Simulation summary

formula	functional	work of separation per unit area [J/m2]	minimum distance across the interface d_min [angstrom]	work function difference (FeCo minus Zr2InN) [eV]
FeCo (110) on a Zr2InN (0001) substrate	r2SCAN+rVV10	4.55	2.51	0.41